GdNaO2 (I41/amd, no. 141), 155Gd nuclear gamma resonance (NGR) spectrum / DFT (r2SCAN) / isomer shift δ at the Gd site referred to a source embedded in SmPd3: 0.48 mm/s / nuclear quadrupole coupling constant of gadolinium: -2.16 mm/s / Vzz(Gd): -4.91 ×10²¹ V/m² / quadrupole asymmetry parameter for gadolinium: 0.00
Co3Ga9Gd2 (Cmcm, no. 63), 155Gd nuclear gamma resonance (NGR) spectrum / DFT (r2SCAN) / isomer shift δ at the Gd site referred to a source embedded in SmPd3: 0.55 mm/s / nuclear quadrupole coupling constant of gadolinium: 0.20 mm/s / Vzz(Gd): 0.46 ×10²¹ V/m² / quadrupole asymmetry parameter for gadolinium: 0.40